glassy Nb0.5Ta0.5Ox; r2SCAN+rVV10 (remark: a learned potential made the glass; this method failed its lab check; its conductivities tend to be low); AF thermal conductivity at 300 K: 0.703 W/(m·K); thermal diffusivity at 300 K: 0.331 mm²/s
amorphous Al61Zr39 oxide; r2SCAN+rVV10 (remark: a learned potential made the glass; this method failed its lab check; its conductivities tend to be low); AF thermal conductivity at 300 K: 1.18 W/(m·K); thermal diffusivity at 300 K: 0.471 mm²/s
glassy La0.5Ta0.5O2; r2SCAN+rVV10 (remark: a learned potential made the glass; this method failed its lab check; its conductivities tend to be low); AF thermal conductivity at 300 K: 0.692 W/(m·K); thermal diffusivity at 300 K: 0.313 mm²/s
glassy ZnSnOx (Zn:Sn = 57:43); r2SCAN+rVV10 (remark: a learned potential made the glass; this method failed its lab check; its conductivities tend to be low); AF thermal conductivity at 300 K: 0.816 W/(m·K); thermal diffusivity at 300 K: 0.309 mm²/s
glassy S0.81Te0.14Ge0.05; r2SCAN+rVV10 (remark: a learned potential made the glass; this method failed its lab check; its conductivities tend to be low); AF thermal conductivity at 300 K: 0.156 W/(m·K); thermal diffusivity at 300 K: 0.119 mm²/s
glassy SiBH (atomic ratio Si:B:H = 28:55:17, density 1.849 g/cm³); r2SCAN+rVV10 (remark: a learned potential made the glass; this method failed its lab check; its conductivities tend to be low); AF thermal conductivity at 300 K: 0.519 W/(m·K); thermal diffusivity at 300 K: 0.289 mm²/s
glassy Sn0.52Si0.26Zn0.22O1.78; r2SCAN+rVV10 (remark: a learned potential made the glass; this method failed its lab check; its conductivities tend to be low); AF thermal conductivity at 300 K: 0.673 W/(m·K); thermal diffusivity at 300 K: 0.292 mm²/s
glassy Te0.56As0.2Ga0.15Ge0.09; r2SCAN+rVV10 (remark: a learned potential made the glass; this method failed its lab check; its conductivities tend to be low); AF thermal conductivity at 300 K: 0.132 W/(m·K); thermal diffusivity at 300 K: 0.108 mm²/s
glassy ZnMgOx (Zn:Mg = 76:24); r2SCAN+rVV10 (remark: a learned potential made the glass; this method failed its lab check; its conductivities tend to be low); AF thermal conductivity at 300 K: 0.796 W/(m·K); thermal diffusivity at 300 K: 0.294 mm²/s
glassy S0.65Sb0.21Te0.14; r2SCAN+rVV10 (remark: a learned potential made the glass; this method failed its lab check; its conductivities tend to be low); AF thermal conductivity at 300 K: 0.171 W/(m·K); thermal diffusivity at 300 K: 0.125 mm²/s
glassy Se0.52As0.29Sb0.1In0.09; r2SCAN+rVV10 (remark: a learned potential made the glass; this method failed its lab check; its conductivities tend to be low); AF thermal conductivity at 300 K: 0.157 W/(m·K); thermal diffusivity at 300 K: 0.114 mm²/s
glassy Zn0.18Ge0.05Te0.77Ox; r2SCAN+rVV10 (remark: a learned potential made the glass; this method failed its lab check; its conductivities tend to be low); AF thermal conductivity at 300 K: 0.498 W/(m·K); thermal diffusivity at 300 K: 0.236 mm²/s